{"formula": "Mg4Cu3Ga", "sg": "#123", "xc": "DFT-HSE06", "lowest Γ-point phonon frequency excluding acoustic modes (imaginary reported as negative) [1/cm]": 72.70}
{"formula": "Ti2CoIr2CuGa2", "sg": "P-4m2", "xc": "DFT-PBEsol", "second-order elastic constant C13 [GPa]": 193.8, "second-order elastic constant C33 [GPa]": 235.4, "second-order elastic constant C44 [GPa]": 108.1, "largest atomic spin magnetic moment [μB]": 1.072, "Poisson's ratio (Voigt–Reuss–Hill average)": 0.371, "aggregate compressional wave velocity VP [km/s]": 5.021}
{"formula": "CaMgAsI", "sg": "#166", "xc": "PET-OMat-S+D3(BJ) (machine-learned potential)", "Hill shear modulus [GPa]": 15.32, "E_Hill [GPa]": 38.92, "second-order elastic constant C11 [GPa]": 69.20, "second-order elastic constant C12 [GPa]": 23.16, "second-order elastic constant C13 [GPa]": 12.20, "second-order elastic constant C33 [GPa]": 36.72}
{"formula": "BaZr2As2", "sg": "#139", "xc": "DFT-r2SCAN", "ρλ along the c-axis [10⁻¹⁶ Ω m²]": 19.75}
{"formula": "Pd2AlSn3", "sg": "#224", "xc": "DFT-PBEsol", "Hill shear modulus [GPa]": 27.67, "E_Hill [GPa]": 75.86, "highest Γ-point phonon frequency of the simulation cell [1/cm]": 193.4, "Poisson's ratio (Voigt–Reuss–Hill average)": 0.371, "aggregate compressional wave velocity VP [km/s]": 4.138, "polycrystalline shear wave velocity [km/s]": 1.874}
{"formula": "Na2MgSiTe4", "sg": "#121", "xc": "r²SCAN+D4", "direction-averaged hole mass mh (harmonic mean) [m_0]": 0.654}
{"formula": "In2Ga2Sb3As", "sg": "#156", "case": "(0001) biaxial strain, ε = +1.5%", "xc": "DFT (LDA)", "atomic volume [Å3/atom]": 30.0}
{"formula": "PdGeSe4", "sg": "#10", "xc": "r²SCAN+rVV10", "enthalpy of formation [eV atom⁻¹]": -0.27}
{"formula": "Hg6SSe2Te3", "sg": "#156", "case": "using the Cd6SSe2Te3 cell parameters", "xc": "DFT-HSE06", "calculated energy gap [eV]": 0.00}
{"formula": "Sr3OS2", "sg": "P-3m1", "xc": "DD-r²SCANH", "calculated energy gap [eV]": 4.18}
{"formula": "CdZnAl2In2O8", "sg": "#8", "xc": "DFT-r2SCAN", "atomic volume [Å3/atom]": 11.7}
{"formula": "Sr5In", "sg": "#155", "xc": "MS-B86bl", "remark": "doubtful: the average over energy may be far from the value at the Fermi level itself, and can even change the other way", "average DOS within approximately ±0.2 eV of the Fermi level [states/eV per atom]": 1.171}
{"formula": "CdSnF6", "sg": "#149", "xc": "DFT-HSE06", "remark": "doubtful: it includes the strain energy of another functional's geometry", "enthalpy of formation [eV atom⁻¹]": -2.50}
{"formula": "YPdZnSi2", "sg": "I-4m2", "xc": "MACE-MPA-0 (machine-learned potential)", "Hill shear modulus [GPa]": 53.60, "E_Hill [GPa]": 137.8, "second-order elastic constant C11 [GPa]": 178.1, "second-order elastic constant C12 [GPa]": 56.29, "second-order elastic constant C13 [GPa]": 77.61, "second-order elastic constant C33 [GPa]": 186.7}
{"formula": "Rb2NaAuO", "sg": "#123", "xc": "DFT-r2SCAN", "calculated energy gap [eV]": 0.89}
{"formula": "Te3SeO8", "sg": "C2", "case": "at 8 GPa", "xc": "HSEsol", "lowest Γ-point phonon frequency excluding acoustic modes (imaginary reported as negative) [1/cm]": 68.18}
{"formula": "Pd5Al", "sg": "#12", "case": "using the Pd5Sn cell parameters", "xc": "DFT-r2SCAN", "remark": "without LO-TO splitting", "ω_max(Γ) [1/cm]": 199}
{"formula": "V2Pd", "sg": "#129", "case": "at a pressure of 6 GPa", "xc": "r²SCAN-L", "average DOS within approximately ±0.2 eV of the Fermi level [states/eV per atom]": 0.883}
{"formula": "Cr3Si-type Nb3Sb", "case": "at a pressure of 8 GPa", "xc": "PET-OMAD-S (machine-learned potential)", "bulk modulus B0 [GPa]": 201}
{"formula": "Ti3Cu4", "sg": "#139", "case": "uniaxially strained by +1% along [001], zero transverse strain", "xc": "DFT-PBEsol", "lowest Γ-point phonon frequency excluding acoustic modes (imaginary reported as negative) [1/cm]": 114.7}
{"formula": "Mg2CdZnSe4", "sg": "R3m", "xc": "MS0", "direction-averaged hole mass mh (harmonic mean) [m_0]": 0.455}
{"formula": "KLaCs2I6", "sg": "#146", "xc": "DFT-r2SCAN", "remark": "doubtful", "direction-averaged hole mass mh (harmonic mean) [m_0]": 3.774}
{"formula": "Zr6Cr3Ir2Pt", "sg": "#65", "xc": "SevenNet-0 (machine-learned potential)", "remark": "without LO-TO splitting", "ω_max(Γ) [1/cm]": 247}
{"formula": "MgSnAsP", "sg": "#24", "case": "using the MgGeAsP cell parameters", "xc": "DFT-r2SCAN", "remark": "without LO-TO splitting", "ω_max(Γ) [1/cm]": 413}
{"formula": "Zr2Cu4ZnAl", "sg": "P-3m1", "xc": "BEEF-vdW", "average DOS within approximately ±0.2 eV of the Fermi level [states/eV per atom]": 0.451}
{"formula": "NbTa2W3", "sg": "#10", "xc": "DFT-r2SCAN", "intrinsic resistivity at 300 K [μΩ-cm]": 8.6}
{"formula": "Sc3GaAl2N6", "sg": "#164", "xc": "PET-OMAD-S (machine-learned potential)", "Hill shear modulus [GPa]": 128.5, "E_Hill [GPa]": 323.3, "second-order elastic constant C11 [GPa]": 435.1, "second-order elastic constant C12 [GPa]": 131.3, "second-order elastic constant C13 [GPa]": 101.7, "second-order elastic constant C33 [GPa]": 464.4}
{"formula": "rhombohedral Sb2Te3", "sg": "#166", "case": "+1.2% [11-20]/[0001] shear strain", "xc": "r²SCAN+D3(BJ)", "lowest Γ-point phonon frequency excluding acoustic modes (imaginary reported as negative) [1/cm]": 46.97}
{"formula": "MnNiO2", "sg": "#65", "case": "at a pressure of 8 GPa", "xc": "DFT-HSE06", "remark": "doubtful", "calculated energy gap [eV]": 1.17}
{"formula": "Zr4PdAg", "sg": "#65", "xc": "DFT-r2SCAN", "atomic volume [Å3/atom]": 20.7}
{"formula": "MgAg2Cu", "sg": "#139", "xc": "EAM (force field)", "bulk modulus B0 [GPa]": 99}
{"formula": "β-cristobalite SiO2", "sg": "#122", "case": "(110) biaxial strain, ε = +3%", "lab value": "unstrained SiO2 (quartz, P3121): band gap = 9.0 eV (approximate)", "xc": "evGW@r²SCAN", "calculated energy gap [eV]": 9.86}